Computed values

We ran r2SCAN with half a core hole on an O atom (neighbours Zn at 1.93 Å (which has 4 O), Zn at 1.97 Å (4 O), Zn at 2.02 Å (4 O), Zn at 2.05 Å (4 O)) in non-crystalline Ga-Zn oxide of metal composition Ga:Zn = 1:5 (defect-free, quenched sample 2, 1 eV broadening, energy scale calibrated to ZnO's measured peak) (remark: such values missed their lab check; a learned potential made the glass) and found that its O K-edge onset energy (σ = 0.25 Mb) is 532.20 eV, its absorption-weighted mean photon energy ⟨E⟩ at the O K edge from 528 to 548 eV is 538.54 eV, its O K-edge XAS peak position (1st of 2 peaks) is 535.3 eV and its hν at the 2nd of 2 O K-edge absorption maxima is 543.6 eV.

We ran r2SCAN with half a core hole on an O atom (of a hydroxyl; neighbours Zn at 1.99 Å (which has 4 O), In at 2.15 Å (6 O); H at 0.986 Å; 0.99 Å from the defect) at interstitial H (charge +1; as a hydroxyl; nearest metals Zn at 2.3 Å, Zn at 2.5 Å, In at 2.7 Å, Ga at 2.9 Å and Ga at 3.0 Å) in a-In–Ga–Zn–O with cation ratio In:Ga:Zn = 2:2:1 (1 eV broadening, energy scale calibrated to ZnO's measured peak) (remark: such values missed their lab check; a learned potential made the glass; includes a lasting rearrangement of the glass) and found that its O K-edge onset energy (σ = 0.25 Mb) is 533.29 eV, its absorption-weighted mean photon energy ⟨E⟩ at the O K edge from 528 to 548 eV is 540.05 eV, its O K-edge XAS peak position (1st of 3 peaks) is 534.9 eV, its hν at the 2nd of 3 O K-edge absorption maxima is 537.2 eV and its O K-edge XANES peak position (peak 3 of 3) is 540.1 eV.

We ran r2SCAN with a full core hole on an O atom (neighbours Ga at 1.85 Å (which has 4 O), Ga at 1.86 Å (4 O), Ga at 1.92 Å (5 O)) in amorphous Ga2O3 (a-Ga2O3) (defect-free, quenched sample 5, 1 eV broadening, energy scale calibrated to ZnO's measured peak) (remark: such values missed their lab check; a learned potential made the glass) and found that its O K-edge onset energy (σ = 0.25 Mb) is 533.15 eV, its absorption-weighted mean photon energy ⟨E⟩ at the O K edge from 528 to 548 eV is 538.76 eV, its O K-edge XAS peak position (1st of 2 peaks) is 534.7 eV and its hν at the 2nd of 2 O K-edge absorption maxima is 538.4 eV.

We ran r2SCAN with a full core hole on an O atom (neighbours Ga at 1.83 Å (which has 4 O), Zn at 1.92 Å (4 O), In at 2.09 Å (6 O)) in a-In–Ga–Zn–O with cation ratio In:Ga:Zn = 2:3:1 (defect-free, quenched sample 7, 1 eV broadening, energy scale calibrated to ZnO's measured peak) (remark: such values missed their lab check; a learned potential made the glass) and found that its O K-edge onset energy (σ = 0.25 Mb) is 532.22 eV, its absorption-weighted mean photon energy ⟨E⟩ at the O K edge from 528 to 548 eV is 538.52 eV, its O K-edge XAS peak position (1st of 2 peaks) is 534.0 eV and its hν at the 2nd of 2 O K-edge absorption maxima is 536.6 eV.

When an O atom (of a hydroxyl; neighbours In at 2.18 Å (which has 5 O), In at 2.20 Å (6 O), Zn at 2.38 Å (5 O); H at 0.998 Å; 1.0 Å from the defect) at interstitial H (charge +1; as a hydroxyl; nearest metals Zn at 2.4 Å, Ga at 2.4 Å, In at 2.4 Å, In at 2.5 Å and Zn at 2.6 Å) in a-In–Ga–Zn–O with cation ratio In:Ga:Zn = 5:1:3 (1 eV broadening, energy scale calibrated to ZnO's measured peak) is calculated with r2SCAN with a full core hole (remark: such values missed their lab check; a learned potential made the glass), the O K-edge onset energy (σ = 0.25 Mb) is 533.14 eV, the absorption-weighted mean photon energy ⟨E⟩ at the O K edge from 528 to 548 eV is 539.15 eV and the O K-edge NEXAFS peak energy (sole peak) is 538.6 eV.

When an O atom (neighbours Ga at 1.86 Å (which has 5 O), In at 2.09 Å (5 O), In at 2.19 Å (6 O)) in non-crystalline In-Ga oxide of metal composition In:Ga = 1:1 (defect-free, quenched sample 5, 1 eV broadening, energy scale calibrated to ZnO's measured peak) is calculated with r2SCAN with half a core hole (remark: such values missed their lab check; a learned potential made the glass), the O K-edge onset energy (σ = 0.25 Mb) is 531.43 eV, the absorption-weighted mean photon energy ⟨E⟩ at the O K edge from 528 to 548 eV is 538.80 eV, the O K-edge XAS peak position (1st of 2 peaks) is 535.5 eV and the hν at the 2nd of 2 O K-edge absorption maxima is 538.3 eV.

We ran LAK with a full core hole on r2SCAN geometries on an O atom (neighbours Zn at 1.94 Å (which has 4 O), In at 2.15 Å (6 O), Zn at 2.21 Å (5 O), In at 2.23 Å (5 O)) in non-crystalline In-Zn oxide of metal composition In:Zn = 2:1 (defect-free, quenched sample 4, 1 eV broadening, energy scale calibrated to ZnO's measured peak) (remark: such values missed their lab check; a learned potential made the glass) and found that its O K-edge onset energy (σ = 0.25 Mb) is 531.30 eV, its absorption-weighted mean photon energy ⟨E⟩ at the O K edge from 528 to 548 eV is 538.34 eV, its O K-edge XAS peak position (1st of 3 peaks) is 532.8 eV, its hν at the 2nd of 3 O K-edge absorption maxima is 538.0 eV and its O K-edge XANES peak position (peak 3 of 3) is 542.9 eV.

When an O atom (of a hydroxyl; neighbours Ga at 1.86 Å (which has 5 O), In at 2.26 Å (6 O); H at 0.982 Å; 0.98 Å from the defect) at interstitial H (charge +1; as a hydroxyl; nearest metals Ga at 2.3 Å, Ga at 2.5 Å, Ga at 2.7 Å, In at 2.9 Å and In at 3.1 Å) in non-crystalline In-Ga oxide of metal composition In:Ga = 1:5 (1 eV broadening, energy scale calibrated to ZnO's measured peak) is calculated with r2SCAN with half a core hole (remark: such values missed their lab check; a learned potential made the glass), the O K-edge onset energy (σ = 0.25 Mb) is 533.70 eV, the absorption-weighted mean photon energy ⟨E⟩ at the O K edge from 528 to 548 eV is 540.44 eV and the O K-edge NEXAFS peak energy (sole peak) is 540.8 eV.

We ran r2SCAN with half a core hole on an O atom (neighbours Ga at 1.88 Å (which has 4 O), Ga at 2.00 Å (5 O), In at 2.18 Å (5 O), In at 2.28 Å (5 O); 2.24 Å from the defect) at an O vacancy (charge 0; the missing O was bonded to 3 In; nearest metals In at 1.7 Å, In at 2.1 Å, In at 2.4 Å, Ga at 2.9 Å and Ga at 3.5 Å) in InGaZnO4 quenched into the amorphous state at 3 K ps⁻¹ (1 eV broadening, energy scale calibrated to ZnO's measured peak) (remark: such values missed their lab check; a learned potential made the glass) and found that its O K-edge onset energy (σ = 0.25 Mb) is 531.66 eV, its absorption-weighted mean photon energy ⟨E⟩ at the O K edge from 528 to 548 eV is 538.83 eV, its O K-edge XAS peak position (1st of 2 peaks) is 534.4 eV and its hν at the 2nd of 2 O K-edge absorption maxima is 538.1 eV.

We ran LAK with a full core hole on r2SCAN geometries on an O atom (neighbours Zn at 1.92 Å (which has 3 O), Zn at 1.98 Å (4 O), Zn at 1.99 Å (4 O), Zn at 2.04 Å (4 O)) in non-crystalline Ga-Zn oxide of metal composition Ga:Zn = 1:2 (defect-free, quenched sample 7, 1 eV broadening, energy scale calibrated to ZnO's measured peak) (remark: such values missed their lab check; a learned potential made the glass) and found that its O K-edge onset energy (σ = 0.25 Mb) is 532.19 eV, its absorption-weighted mean photon energy ⟨E⟩ at the O K edge from 528 to 548 eV is 538.81 eV, its O K-edge XAS peak position (1st of 3 peaks) is 534.2 eV, its hν at the 2nd of 3 O K-edge absorption maxima is 538.4 eV and its O K-edge XANES peak position (peak 3 of 3) is 542.2 eV.

We ran LAK with a full core hole on r2SCAN geometries on an O atom (neighbours Ga at 1.93 Å (which has 4 O), In at 2.13 Å (5 O), In at 2.27 Å (6 O), In at 2.29 Å (6 O)) in non-crystalline In-Ga oxide of metal composition In:Ga = 3:1 (defect-free, quenched sample 5, 1 eV broadening, energy scale calibrated to ZnO's measured peak) (remark: such values missed their lab check; a learned potential made the glass) and found that its O K-edge onset energy (σ = 0.25 Mb) is 532.05 eV, its absorption-weighted mean photon energy ⟨E⟩ at the O K edge from 528 to 548 eV is 538.23 eV, its O K-edge XAS peak position (1st of 2 peaks) is 533.9 eV and its hν at the 2nd of 2 O K-edge absorption maxima is 538.2 eV.

When an O atom (of a hydroxyl; neighbours Ga at 1.88 Å (which has 4 O), In at 2.11 Å (4 O); H at 1.005 Å; 1.0 Å from the defect) at interstitial H (charge +1; as a hydroxyl; nearest metals Ga at 2.4 Å, Ga at 2.5 Å, In at 2.6 Å, Ga at 2.7 Å and In at 3.0 Å) in amorphous In-Ga-Zn oxide (In:Ga:Zn = 1:2:1) (1 eV broadening, energy scale calibrated to ZnO's measured peak) is calculated with r2SCAN with half a core hole (remark: such values missed their lab check; a learned potential made the glass), the O K-edge onset energy (σ = 0.25 Mb) is 533.55 eV, the absorption-weighted mean photon energy ⟨E⟩ at the O K edge from 528 to 548 eV is 540.44 eV, the O K-edge XAS peak position (1st of 2 peaks) is 535.0 eV and the hν at the 2nd of 2 O K-edge absorption maxima is 541.2 eV.

When an O atom (neighbours In at 2.05 Å (which has 6 O), In at 2.08 Å (6 O), In at 2.10 Å (6 O)) in amorphous In-Ga oxide (In:Ga = 2:1) (defect-free, quenched sample 2, 1 eV broadening, energy scale calibrated to ZnO's measured peak) is calculated with LAK with a full core hole on r2SCAN geometries (remark: such values missed their lab check; a learned potential made the glass), the O K-edge onset energy (σ = 0.25 Mb) is 531.27 eV, the absorption-weighted mean photon energy ⟨E⟩ at the O K edge from 528 to 548 eV is 538.47 eV, the O K-edge XAS peak position (1st of 4 peaks) is 532.6 eV, the hν at the 2nd of 4 O K-edge absorption maxima is 536.1 eV, the O K-edge XANES peak position (peak 3 of 4) is 538.3 eV and the location of the 4th of 4 maxima in the O K-edge absorption cross-section is 545.1 eV.

We ran r2SCAN with half a core hole on an O atom (neighbours Ga at 1.89 Å (which has 3 O), Zn at 1.93 Å (4 O), In at 2.11 Å (5 O); 3.18 Å from the defect) at an O vacancy (charge 0; the missing O was bonded to 2 In, 1 Ga and 1 Zn; nearest metals Zn at 1.7 Å, Ga at 1.7 Å, In at 2.6 Å, In at 3.0 Å and In at 3.7 Å) in amorphous In-Ga-Zn oxide (In:Ga:Zn = 3:2:1) (1 eV broadening, energy scale calibrated to ZnO's measured peak) (remark: such values missed their lab check; a learned potential made the glass) and found that its O K-edge onset energy (σ = 0.25 Mb) is 530.84 eV, its absorption-weighted mean photon energy ⟨E⟩ at the O K edge from 528 to 548 eV is 538.70 eV, its O K-edge XAS peak position (1st of 4 peaks) is 533.6 eV, its hν at the 2nd of 4 O K-edge absorption maxima is 535.2 eV, its O K-edge XANES peak position (peak 3 of 4) is 539.2 eV and its location of the 4th of 4 maxima in the O K-edge absorption cross-section is 544.5 eV.

We ran r2SCAN with half a core hole on an O atom (neighbours Zn at 1.95 Å (which has 4 O), In at 2.13 Å (5 O), In at 2.16 Å (5 O), In at 2.17 Å (6 O); 2.59 Å from the defect) at an O vacancy (charge 0; the missing O was bonded to 4 In; nearest metals In at 2.0 Å, In at 2.1 Å, In at 2.2 Å, In at 2.6 Å and Ga at 3.5 Å) in a-In–Ga–Zn–O with cation ratio In:Ga:Zn = 3:1:2 (1 eV broadening, energy scale calibrated to ZnO's measured peak) (remark: such values missed their lab check; a learned potential made the glass; includes a lasting rearrangement of the glass) and found that its O K-edge onset energy (σ = 0.25 Mb) is 531.05 eV, its absorption-weighted mean photon energy ⟨E⟩ at the O K edge from 528 to 548 eV is 538.68 eV, its O K-edge XAS peak position (1st of 4 peaks) is 533.4 eV, its hν at the 2nd of 4 O K-edge absorption maxima is 535.6 eV, its O K-edge XANES peak position (peak 3 of 4) is 538.0 eV and its location of the 4th of 4 maxima in the O K-edge absorption cross-section is 541.7 eV.

When an O atom (neighbours Ga at 1.85 Å (which has 5 O), Ga at 1.94 Å (5 O), In at 2.14 Å (6 O)) in non-crystalline In-Ga oxide of metal composition In:Ga = 1:2 (defect-free, quenched sample 3, 1 eV broadening, energy scale calibrated to ZnO's measured peak) is calculated with r2SCAN with half a core hole (remark: such values missed their lab check; a learned potential made the glass), the O K-edge onset energy (σ = 0.25 Mb) is 532.10 eV, the absorption-weighted mean photon energy ⟨E⟩ at the O K edge from 528 to 548 eV is 539.16 eV, the O K-edge XAS peak position (1st of 3 peaks) is 534.3 eV, the hν at the 2nd of 3 O K-edge absorption maxima is 540.3 eV and the O K-edge XANES peak position (peak 3 of 3) is 543.4 eV.